Computed values

Calculations on the (110) surface of BeSnSb2 (space group I-42d) (19.2 Å film) with DFT (PBEsol) yield a WF of 4.50 eV. With HSE06 hybrid DFT, we obtain for Au2Cu3Al2(001) surface (space group C2/m) (12.6 Å slab) a WF of 4.26 eV. Calculations on Mg7Sn(100) surface (space group I4/mmm) (4.5 Å slab) with DFT (PBEsol) yield a WF of 3.76 eV. Calculations on the (110) surface of Ti2NbC2N (space group I4mm) (13.0 Å film) with DFT (PBEsol) yield a WF of 3.65 eV. Calculations on Ti3WNi2(110) surface (space group P4/mmm) (8.7 Å slab) with r2SCAN+rVV10 yield a WF of 4.48 eV. With DFT-LDA, we obtain for Y5P4S(110) surface (space group I4/m) (12.5 Å slab) a WF of 3.69 eV. With DFT (PBEsol), we obtain for Co8Cu(001) surface (space group I4/mmm) (3.5 Å slab) a WF of 4.81 eV. With r2SCAN+SOC, we obtain for In2Te(0001) surface (space group P-3m1) (16.6 Å slab) a WF of 3.69 eV. With r2SCAN meta-GGA, we obtain for a (110)-oriented slab of Ba2SrZn (thickness ≈ 8 Å, Ca substituted for the outermost Ba) a WF of 2.70 eV. Calculations on the (100) surface of Sc4SiTe3 (space group I4/mmm) (11.4 Å film) with DFT (PBEsol) yield a WF of 3.57 eV. Calculations on a (11-20)-oriented slab of BaSrCuGe (approximately 9 Å thick, indexed in the ordered unit cell, with Ca on the outermost Ba sites) with DFT (PBEsol) yield a WF of 3.01 eV. Calculations on Li2MgIn(110) surface (space group Fm-3m) (9.4 Å slab) with HSE12s+SOC yield a WF of 3.64 eV. With HSE06 hybrid DFT, we obtain for ScNi8P2(001) surface (space group C2/m) (13.4 Å slab) a WF of 4.57 eV. With HSE06 hybrid DFT, we obtain for the (11-20) surface of TiV2C2 (space group R-3m) (10.3 Å film) a WF of 3.31 eV. With r2SCAN meta-GGA, we obtain for VPt2Pd6(100) surface (space group Fmmm) (3.8 Å slab) a WF of 5.03 eV. With PBEsol+SOC, we obtain for the (001) surface of CoPd2 (space group Immm) (12.1 Å film) a WF of 4.73 eV. Calculations on HfGaAl(100) surface (space group P4/nmm) (9.6 Å slab) with DFT-LDA yield a WF of 4.42 eV. With SOGGA, we obtain for Cd2SnS2Se(11-20) surface (space group P3m1) (5.9 Å slab) (remark: doubtful) a WF of 4.45 eV. With DFT (PBEsol), we obtain for AgCu2Al(110) surface (space group P4mm) (8.7 Å slab) a WF of 4.75 eV. With AM05, we obtain for a (100)-oriented slab of Ti6RuFe (thickness ≈ 11 Å, indexed as {110} in the underlying tetragonal cell) a WF of 3.56 eV. With HSE06 hybrid DFT, we obtain for PtSbSe(11-20) surface (space group P3m1) (15.5 Å slab) a WF of 5.08 eV. With DFT (PBEsol), we obtain for Y2Fe3Si(10-10) surface (space group P6_3/mmc) (8.8 Å slab) a WF of 3.02 eV. Calculations on a (11-20)-oriented slab of CaNbB4 (thickness ≈ 8 Å, Mg substituted for the outermost Ca) with DFT (PBEsol) yield a WF of 4.45 eV. Calculations on AgCuAl(010) surface (space group P2_1/m) (6.6 Å slab) with DFT (PBEsol) (remark: doubtful) yield a WF of 4.60 eV.